DFT results

OH/H-terminated Si(100)-(2×1), one OH and one H per dimer, with the OH groups all on one side of the row, etch step (*Si)2(*SiH)Si(OH) + H2O(g) + H2O(g) → (*Si)(*SiH)Si(OH)2 + *SiH + H2O(g) (H2O breaking the Si-Si back bond, with a second H2O as the proton's relay), surface area of 1.18 nm² per cell / transition-state theory on RPBE//r²SCAN+rVV10 (remark: r2SCAN+rVV10 missed its lab check on barriers; a higher saddle may lie on the way) / log10 of the rate constant of crossing the barrier in s⁻¹ (from the adsorbed state, 25 °C): -20.0 / log10 of the rate constant of crossing the barrier in s⁻¹ (from the adsorbed state, 250 °C): -6.4 / log10 of the rate constant of crossing the barrier in s⁻¹ (from the adsorbed state, 600 °C): 0.8
Si<sub>0.5</sub>Ge<sub>0.5</sub> (001) 2x1, clean, fully strained to Si, in-plane strain −2.0%, reaction SiH3CH3(g) → SiH2CH3* + H* (dissociative adsorption; SiH2CH3 goes to the Si atom and H to the Ge atom) at the two atoms of one dimer (bare Si and bare Ge), A = 2.36 nm² per surface cell / transition-state theory on r²SCAN+rVV10 (remark: this method missed its lab check on barriers; one random arrangement of the alloy) / log10 of the rate constant of crossing the barrier in s⁻¹ (from the adsorbed state, 800 °C): 9.9 / log10 of the rate constant of crossing the barrier in s⁻¹ (from the adsorbed state, 1000 °C): 10.2
hydroxylated α-cristobalite SiO<sub>2</sub>(101) with 4.9 single silanols per nm², reaction O-TaCl4* + Si2H6 → O-TaHCl3* + SiH2(SiH3)Cl (ligand swap with a co-reactant; following O-H* + TaCl5 → O-TaCl4* + HCl; the grafted Ta is bonded to one O and one OH of the surface), A = 1.63 nm² per surface cell / transition-state theory on r²SCAN+rVV10 (remark: not checked against measurements) / log10 of the rate constant of crossing the barrier in s⁻¹ (from the adsorbed state, 300 °C): 2.4 / log10 of the rate constant of crossing the barrier in s⁻¹ (from the adsorbed state, 400 °C): 3.8
fluorinated (010)-oriented beta-phase Ga<sub>2</sub>O<sub>3</sub>, fluorine areal density 11.6×10¹⁴ cm⁻², ligand transfer F* + HBr → Br* + HF, which hands Br to a top Ga atom (originally bonded to 3 F and 2 O), surface area of 1.37 nm² per cell / transition-state theory on rev-vdW-DF2//r²SCAN+rVV10 (remark: r2SCAN+rVV10 missed its lab check on barriers; the barrier may be largely the molecule's release from another site; the surface is metastable, as it has a lower form) / log10 of the rate constant of crossing the barrier in s⁻¹ (from the adsorbed state, 150 °C): 11.3 / log10 of the rate constant of crossing the barrier in s⁻¹ (from the adsorbed state, 250 °C): 11.6 / log10 of the rate constant of crossing the barrier in s⁻¹ (from the adsorbed state, 350 °C): 11.8